Calculated properties

We ran LDA on orthorhombic IrCo5Al6 in Cmmm (remark: doubtful: it includes the strain energy of another functional's geometry) and found that its formation energy is -0.70 eV per atom.

We ran r²SCAN+D3(BJ) on In3GaS4 in Cm (+2% biaxial strain in the (100) plane) and found that its electron effective mass m* is 0.16 mₑ.

We ran BLYP on orthorhombic Cu2ZnSnS4 in Pmn2_1 and found that its hole effective mass m_h* harmonically averaged over directions is 0.298 mₑ.

We ran SevenNet-l3i5+D3(BJ) (machine-learned potential) on SnH8 in I-4m2 (at 1 GPa) and found that its atomic volume is 13.9 A^3/atom.